Computed values

HfN6TiZr4 (space group Cm), Se at the N position (site 4 of 6), 5.56% Se | DFT (r2SCAN) | near-Fermi-level density of states (DOS, window half-width ≈ 0.4 eV) 0.306 states/eV per atom